Calculations on the P PKA in cubic indium phosphide (InP) (F-43m) (15.7 eV PKA bonded to 4 In, 144-atom supercell, 0 K, recoil along [-0.08 -1 -0.75], 33° from the direction to a bonded neighbor, impact parameter 0.7 Å relative to the P atom 4.1 Å ahead, single trajectory) with r2SCAN molecular dynamics (remark: may depend on what counts as a vacant site) yield a residual In vacancy count of 0.00 and a residual P vacancy count of 0.00.

With DFT-HSE06, we obtain for interstitial H near the interface of SiO2 on relaxed Si0.25Ge0.75(001) (8.7 Å from interface 1 on the Si0.25Ge0.75 side, q = +1: bonded to 1 Ge and 1 Si, q = -1: bonded to 1 Si) (remark: one site in one model; its depth differs with its charge; this method missed its lab check; includes rebonding) a mass-weighted displacement ΔQ between charge states +1 and -1 of 6.3 amu^½ Å.

Calculations on a complex of sodium on the zinc site and silver on the zinc site in wurtzite ZnO (P63mc) (charge 0, Cs symmetry, atom: the defect's Na, with 4 O as neighbours) with HSE06 at r2SCAN's lattice yield a highest local vibrational mode (LVM) frequency with only this atom allowed to move of 282 cm^-1.

Calculations on the aqueous cleavage of the Si-O bond of Si(OSiH3)3-OH (a cluster model of SiO2) by water (helped by NH3) (3 further explicit waters, etchant at 1 mol/L, associative path) with ωB97M-V/SMD//B3LYP-D4 (remark: this method missed its lab check) yield an electronic energy ΔE of transition state 4 (Si–O bond rupture) referenced to the free reactants of -15.1 kJ mol⁻¹ and an Eel(product complex) − Eel(separated reactants) of -56.9 kJ mol⁻¹.

With PBEsol on HSE06 geometries, we obtain for Mg on B's site next to O on N's site in h-BN (P63/mmc) (at the measured lattice, charge +1, spin 1/2, about Cs symmetry, nucleus: N with 3 B at 1.44 to 1.45 Å, 2.43 Å from the atom with the most spin, mean of 2 alike, the lower in isotropic coupling's size of 2 such) a ¹⁴N Fermi contact hyperfine constant of 4.49 MHz, a ¹⁴N anisotropic hyperfine constant b (A∥ = a + 2b) of 1.98 MHz and a spin-up minus spin-down electron count in the atom's Voronoi cell of 0.034 electrons.

Calculations on an In atom (with a share of the trapped electrons; neighbours O at 2.13, 2.16 and 2.18 Å; nearest metal Zn at 2.53 Å; 2.2 Å from the defect) at an O vacancy holding one H (charge -1; as H on metal; the missing O was bonded to 2 In and 2 Zn; nearest metals Zn at 2.1 Å, In at 2.2 Å, In at 2.3 Å, Zn at 2.8 Å and Zn at 3.0 Å) in amorphous indium-zinc oxide (1:3 In:Zn) with LAK on r2SCAN geometries (remark: such values missed their lab check, which had only other elements; a learned potential made the glass; it may ionize in a larger cell; metals trap two of the electrons, and in HSE06 such forms are almost never as stable as charge +1) yield a ¹¹⁵In C_Q of -410 MHz and an electric-field-gradient (EFG) asymmetry η of 0.40.

With r2SCAN+rVV10, we obtain for polar orthorhombic (Pca21) Hf0.5Zr0.5O2 with Al on 6.25% of the cation sites, Ti on 3.12% of the cation sites and compensating vacancies on 1.56% of the O sites (stress-free, one quasi-random Zr15Hf14Al2TiO63 cell) an effective coordination number of Ti of 5.5, an average length of bonds to Ti of 1.949 Å, an effective coordination number of O of 3.2 and an average length of bonds to O of 2.105 Å.

With r2SCAN ΔSCF, we obtain for an O atom (bonded to 2 Si at 1.62 Å and 1 La at 2.91 Å; bonded to the added La; 3.8 Å into the amorphous SiO2 from the electrode's outer plane) at La on Mo's site (1.6 Å into the amorphous SiO2 from the electrode's outer plane) in a stack of amorphous SiO2 film with Mo(110) top and bottom electrodes and 1.8 × 10¹⁴ cm⁻² of extra oxygen (remark: atoms' shifts narrowly missed their lab check; one small model of the interface; the stack has a lower, rebuilt form; includes a wider rearrangement of the stack; atoms move off their sites; the shift's zero is unsure by a few tenths of an eV) an O 1s CLS vs. the mean BE 3–5.5 Å from the metal in defect-free a-SiO2 of 0.68 eV.

With rev-vdW-DF2//r2SCAN+rVV10, we obtain for the reaction Cl(g) → Cl(surface) on Ir(100) surface carrying 0.9 adsorbed chlorine atoms per nm², with no termination before adsorption (1.18 nm^2 surface supercell) (remark: r2SCAN+rVV10 missed its lab check) a mean reaction energy between zero coverage and this coverage of -3.49 eV.

With CCSD(T)//ωB97X-D3(BJ), we obtain for gaseous Fe(CO)3(N2) (name: tricarbonyl(dinitrogen)iron) (remark: not checked against measurements; a large triples correction; spin-contaminated; a ground state's spin is unsure) an adiabatic ionization potential of 7.21 eV.

With RPBE-D3//r2SCAN+rVV10, we obtain for PH3 on hydroxylated MgO(111) (13.1 μ-OH per nm²) (non-dissociative adsorption, θ = 1.09 nm⁻²) (remark: not checked against measurements) a binding energy to the surface (negative if bound) of -0.24 eV.

Calculations on Al- and H-doped o-ZrO2 (Pca2₁), Al on 3.12% of cation sites and H on 1.56% of anion sites (no applied stress, Zr31AlO63H quasirandom supercell (one configuration), homogeneous reversal via polar-spacer layer interchange) with DFT-PBEsol (remark: not checked against measurements) yield a switching barrier Eb of 39.7 meV per formula unit, an energy of the switched state relative to the initial state, with the dopant sites unchanged of 15.0 meV per formula unit and a spontaneous polarization Ps (half the switched charge along c) of 51.3 μC/cm2.

Calculations on wurtzite Zn0.67Mg0.33O:Li (4.17% of cation sites) with compensating O vacancies (2.08% of O sites) (zero stress, single Zn30Mg16Li2O47 SQS, homogeneous polarization switching via the nonpolar h-BN-like phase) with DFT (LDA) (remark: the same calculation in r2SCAN+rVV10 missed its lab check; real films switch at far lower fields) yield an intrinsic coercive field from the maximum slope of the switching path, forward of 10.5 MV/cm and an intrinsic coercive field from the maximum slope of the switching path, backward of 9.7 MV/cm.

Calculations on the etch step H2O2(g) → H2O (near the surface, with no covalent bond to it) + O (on the site's own Si and its neighbour Si), with the surface's Si-Si (the named bond) parted (the first reaction of H2O2 near the Si-Si chain bond of (*Si)(*SiH)2SiF) on H/Si(110) at a coverage of one H on every top-layer Si atom (supercell cross-section 1.25 nm²) with r2SCAN+rVV10 (remark: not checked against measurements) yield an energy of adsorption before reaction (negative = favourable) of -0.31 eV and a product energy relative to the separated reactants of -5.13 eV.

With DFT-r2SCAN, we obtain for a silicon self-interstitial in 3C-SiC (F-43m) (3C polytype, charge 0, C2v symmetry, local vibrational mode: the 4th highest of 4, mostly of atoms other than the defect's Si, in a phonon gap) a squared amplitude of the normalised mass-weighted eigenvector on a C atom 2.00 Å from the defect Si, larger of 2 such values of 0.35, a mode KE fraction on one C at 2.00 Å from defect Si (lower of 2 values) of 0.27, a kinetic-energy fraction of the mode carried by the higher-contributing of 2 Si atoms 2.39 Å from the defect's Si of 0.05 and a kinetic energy distribution (KED) fraction of the mode for Si at 2.39 Å from the defect Si (lower-share atom of 2) of 0.04.

With DFT-HSE06, we obtain for a complex of a hydrogen interstitial and aluminum on the lanthanum site in A-type La2O3 (charge 0, spin 1/2, about C1 symmetry, nucleus: La with 7 O at 2.33 to 2.76 Å, 6.75 Å from the atom with the most spin) (remark: this charge is never the stable one; the cell is far too small for this state) a spin-up minus spin-down electron count in the atom's Voronoi cell of 0.005 electrons, a d-orbital spin population in the atom's PAW sphere of 0.002 electrons and a f-projected spin magnetization within the atom's PAW sphere of 0.002 electrons.

Calculations on the reaction BCl2* → BCl* + Cl* (decomposition of an adsorbed fragment; the group's Cl moves to a surface Si atom that is two bonds from its site, and its B atom bonds to a surface Ge atom that is two bonds from its site) at the two atoms of one dimer (Si-BCl2 and Si-Cl) on otherwise clean Si0.5Ge0.5(001)-2×1, strained to the lattice of Si (−2.0%) (2.36 nm² cell) with RPBE//r2SCAN+rVV10 (remark: not checked against measurements; a state with two lone dangling bonds may have a lower, spin-polarized form; one random arrangement of the alloy) yield a net energy change on reaction, ΔE of 0.60 eV.

With r2SCAN ΔSCF, we obtain for Si on Zr's site next to Ta on Zr's site in monoclinic ZrO2 (P21/c) (charge +1, atom: Si with 4 O at 1.64 to 1.71 Å, part of the defect) (remark: such values missed their lab check; the frozen core may make Si's shifts 10 to 20% too large) a Si 2p BE shift referenced to the silicon-on-zirconium defect with charge 0 of 0.03 eV, a Si 2p BE shift due to initial-state effects, relative to the Si-on-Zr defect at q = 0 of 0.02 eV and a final-state contribution to the Si 2p core-level shift relative to Si on the Zr site in charge state 0 of 0.01 eV.

With DFT-PBEsol, we obtain for the band of the antisymmetric Ti-O stretch of O bonded to C and Ti (mixed with the O-C stretch of CH3 bonded to O; one mode per cell) at the reacting site after the step Hf-O-H* + Ti(OMe)4 → Hf-O-Ti(OMe)3* + MeOH (earlier: HfCl4 binds at O-H and loses Cl as HCl, then H2O replaces the grafted group's Cl with OH, releasing HCl (three times)) on α-cristobalite SiO2(101) surface with 4.9 single silanol groups per nm² (supercell cross-section 1.6 nm²) (remark: not checked against measurements; the product may have lower forms) an out-of-plane IR intensity per cell of 26 km/mol.

Calculations on gaseous Rh(CH3S)Cl2 with ωB97X-D3(BJ) yield a total dipole moment of 3.13 D.

Calculations on erbium on the gallium site in alpha-Ga2O3 with DFT-r2SCAN yield a dNN(Er–O) at q = 0 of 2.10 Å and an Er off-site displacement, q = 0 of 0.16 Å.

Calculations on an O atom (bonded to 1 Ga and 2 Zn at 1.82 to 2.00 Å) in amorphous gallium-zinc oxide (1:1 Ga:Zn) (melt-quench model no. 8, without defects) with DFT-r2SCAN (remark: such values missed their lab check; a learned potential made the glass) yield an oxygen-17 quadrupolar coupling C_Q of 5.49 MHz and an electric-field-gradient (EFG) asymmetry η of 0.33.

With r2SCAN + harmonic transition-state theory, we obtain for a threefold-coordinated Ga atom with one dangling bond and three N neighbours, near the interface between Al2SiO5 and GaN(0001) (0.9 Å into the GaN from interface 1, the Ga face, (0001), of GaN against Al2SiO5, total charge 0, reaction: Ga-H → bare Ga + H on a nearby anion) (remark: one path at one site in one model; only H's modes are counted; no tunnelling; not checked against measurements) a forward H/D kinetic isotope effect at 125 °C of 1.9 and a forward H/D kinetic isotope effect at 400 °C of 1.7.

With r2SCAN+rVV10, we obtain for NF3 on the chlorinated monoclinic HfO2 (-111) surface (Cl: 2.3 terminal, 6.9 bridging per nm²) (non-dissociative adsorption, θ = 0.76 nm⁻²) a surface deformation energy of 0.00 eV, an E_def(adsorbate) of 0.00 eV, an interaction energy of adsorbate and substrate frozen in their adsorbed geometries of -0.22 eV, a non-local dispersion part of the adsorption energy of -0.15 eV, a change in zero-point energy upon adsorption of 0.02 eV and a highest-frequency harmonic mode of the adsorbate of 1048 cm^-1.

With DD-PBE0 on HSE06 geometries, we obtain for a complex of magnesium on the gallium site and magnesium on the gallium site in zinc-blende GaP (F-43m) (charge -1, spin 1/2, about C2v symmetry, nucleus: Mg with 4 P at 2.45 to 2.49 Å, part of the defect, 2.49 Å from the atom with the most spin, mean of 2 alike) (remark: probably depends on the cell's size) a ²⁵Mg nuclear quadrupole coupling constant of 5.31 MHz and a spin-up minus spin-down electron count in the atom's Voronoi cell of 0.026 electrons.

With DFT-r2SCAN, we obtain for an O atom (bonded to 4 In at 2.18 to 2.31 Å) in amorphous indium-zinc oxide (5:1 In:Zn) (melt-quench model no. 4, without defects) (remark: such values missed their lab check; a learned potential made the glass) an oxygen-17 quadrupolar coupling C_Q of -0.96 MHz and an electric-field-gradient (EFG) asymmetry η of 0.70.

With RPBE at r2SCAN's lattice, we obtain for a complex of a beryllium interstitial and arsenic on the nitrogen site in hexagonal GaN (defect charge +2, Cs point symmetry) an interatomic distance d_Be–N from the defect Be, averaged over 3 adjacent N atoms of 1.725 Å.

Calculations on HfF4 + (CH3)2NNH2 → Hf(CH3N(CH3)NH)F3 + HF (protonolysis, gas phase) with collision-limit rate theory on PBE0-D3(BJ)//ωB97X-D3(BJ) (remark: the same calculation in ωB97M-V missed its lab check on rates; no saddle was found, and the real rate may be far lower) yield an upper bound on log10(k∞/cm³ molecule⁻¹ s⁻¹) at 100 °C of -17.4, an upper bound on log10(k∞/cm³ molecule⁻¹ s⁻¹) at 200 °C of -15.9, an upper bound on log10(k∞/cm³ molecule⁻¹ s⁻¹) at 300 °C of -14.9 and an upper bound on log10(k∞/cm³ molecule⁻¹ s⁻¹) at 400 °C of -14.2.

With ωB97X-D3(BJ), we obtain for the gas-phase formation of MoH4Cl and BH2Cl from MoH3Cl2 and BH3 via ligand exchange a r(Mo–H) for the bond formed in the first product of 1.64 Å, a Mo–H Mayer bond order in the first product (new bond) of 0.92 and a Hirshfeld charge q(Mo) in the first product of 0.52 e.

Calculations on a platinum interstitial in hexagonal GeO2 with G0W0@r2SCAN + r2SCAN relaxation energies (remark: a lower state may be missing; spin-orbit coupling matters here, and is left out; less sure for a partly filled d or f shell; a charge may not be stable; the host's gap may be too narrow; not converged with the cell's size; not checked against measurements) yield a (0/+) defect level above the top of the valence band of 3.52 eV.

With DFT-r2SCAN, we obtain for a Si dangling bond (backed by three Si, a centre of the Pb family) with added H near the interface of SiO2 layer on Si(001) (model no. 2) (1.3 Å on the silicon side of interface no. 2) (remark: one site in one model; a lower structure may be missing; the same calculation in HSE06 missed its lab check) a hydrogen binding energy at εF = ε_VBM(Si), taking interstitial H at a depth of 7.0 Å in Si as the reference (positive when binding is favourable) of 2.11 eV, a BE vs. interstitial H at depth 7.0 Å in Si (EF at Si midgap, positive = bound) of 2.48 eV and a H binding energy referenced to an interstitial site 7.0 Å inside the Si (Fermi energy at the CBM of Si, positive if favorable) of 2.16 eV.

With DFT-r2SCAN, we obtain for interstitial helium at a coherent (111) twin boundary in cubic Pt (Fm-3m) a QTAIM charge of He at the energetically most favorable site in the fault of -0.07 e, a nearest-neighbour distance of He at the lowest-energy site in the fault of 2.007 Å, a helium Bader net charge away from the fault (bulk-like site) of -0.06 e, a dNN(He) far from the fault of 1.825 Å and a ΔV_rel at a site remote from the fault plane of 10.2 Å3.